Q: What does PBEsol on r2SCAN geometries give for Mo solute in orthorhombic ZrSi$_2$ (zirconium disilicide) (space group Cmcm) (chemical potentials bounded by the elemental phases or spontaneous vacancy formation, competing compounds not considered) (remark: the same calculation in r2SCAN missed its lab check; this route is in doubt)?
A: The equilibrium activation energy of diffusion by Zr vacancies, from its most stable site (Zr-rich) is 9.38 eV and the equilibrium activation energy of diffusion by Zr vacancies, from its most stable site (Si-rich) is 5.85 eV.